Simulation summary

NiMoO5P (space group C2/c, monoclinic) | r2SCAN+U | crystal density: 4.75 g/cm3 | E_compound − E_competing phases: 10 meV per atom
Ta2BaNa2O7 (space group I4mm, tetragonal) | r2SCAN meta-GGA | crystal density: 6.54 g/cm3 | cohesive energy per atom: 6.25 eV atom⁻¹
Ag2Sr (space group Imma, orthorhombic) | DFT (PBE) | crystal density: 6.38 g/cm3 | E_compound − E_competing phases: -47 meV per atom | cohesive energy per atom: 2.53 eV atom⁻¹ | DOS at EF: 0.356 per eV per atom
MgNd2Te4 (space group Fd-3m, cubic) | DFT (PBE) | crystal density: 5.15 g/cm3 | E_compound − E_competing phases: 52 meV per atom